We ran r2SCAN on tetragonal Ti4AlSi7 (space group I-4m2) and found that its reflectance (450 nm) is 51 %, its reflectance (550 nm) is 53 %, its reflectance (633 nm) is 54 % and its reflectance (650 nm) is 54 %.

We ran r2SCAN on tetragonal Y2TiNbGe2 (space group P-4m2) and found that its quadrupole coupling size (Ge) is 4.54 MHz and its highest NQR line (Ge) is 0.750 MHz.

When monoclinic Y2NiGa3 (space group Cm) is calculated with r2SCAN, the electrons per atom (filled shells, Y 4d) is 2.1, the band centre from the Fermi level (filled shells, Y 4d) is -2.32 eV, the electrons per atom (filled shells, Ni 3d) is 8.8, the band centre from the Fermi level (filled shells, Ni 3d) is -1.69 eV, the electrons per atom (filled shells, Ga 4s) is 1.1 and the band centre from the Fermi level (filled shells, Ga 4s) is -6.67 eV.

When tetragonal SrScAu (space group P4/nmm) is calculated with r2SCAN, the magnetic moment is 0.20 μB per atom.

We ran r2SCAN on monoclinic KCo2Cr3S8 (space group C2/m) and found that its quadrupole coupling size (Co) is 20.1 MHz and its highest NQR line (Co) is 4.23 MHz.

When triclinic Tl2HgMnBr6 (space group P-1) is calculated with HSE06, the calculated band gap is 2.05 eV.

We ran HSE06 on orthorhombic Cu10Mn2Fe3Sn5S20 (space group I222) and found that its calculated band gap is 1.49 eV.

We ran r2SCAN on tetragonal ScPd6Au (space group P4/mmm) and found that its unscreened plasma energy of free electrons is 4.87 eV, its least unscreened plasma energy over polarisations is 4.42 eV, its lowest plasmon is 8.48 eV, its sunlight absorbed by an opaque piece is 37 %, its daylight through a 10 nm film is 18 % and its width of hyperbolic range is 0.00 eV.

We ran r2SCAN on cubic Ru2Zn3 (space group P4132) and found that its interband ε2 (3 eV) is 19 and its interband ε2 (5 eV) is 12.

When C6H13O3PSe (space group Cc) is calculated with r²SCAN+rVV10 shifted to the HSE06 gap, the onset of direct absorption at 1 per μm is 5.59 eV, the calculated onset above band gap is 0.14 eV, the onset of direct absorption at 10 per μm is 6.85 eV, the direct absorption at 589 nm is 0.00 per μm and the efficiency of an ideal solar cell 0.5 μm thick by direct absorption is 0.0 %.

When FeNi5Zn4 (space group P4/mmm) is calculated with r2SCAN, the mean Bader charge (Fe) is 0.43 e, the mean Bader charge (Ni) is -0.26 e and the mean Bader charge (Zn) is 0.22 e.

We ran r2SCAN on NbCrNi6 (space group Pmm2) and found that its quadrupole coupling size (Cr) is 5.17 MHz and its highest NQR line (Cr) is 2.59 MHz.

When orthorhombic K4SrP2S8 (space group Ibam) is calculated with r²SCAN+rVV10, the calculated band gap is 3.30 eV.

We ran r2SCAN on La2Pt5Al3 (space group Ibam) and found that its states at the Fermi level per eV per atom of its element (La 5d) is 0.81, its states at the Fermi level per eV per atom of its element (La 4f) is 0.089, its states at the Fermi level per eV per atom of its element (Pt 5d) is 0.24 and its states at the Fermi level per eV per atom of its element (Al 3p) is 0.49.

We ran r2SCAN on orthorhombic Ba5Ru3O12 (space group Pnma) and found that its energy above hull is 0.0 meV/atom, its cohesive energy is 5.38 eV/atom and its density is 6.18 g/cm³.

We ran r2SCAN on tetragonal Ti2CrSi2 (space group P4/mbm) and found that its mean Bader charge (Ti) is 1.27 e, its mean Bader charge (Cr) is 0.20 e and its mean Bader charge (Si) is -1.37 e.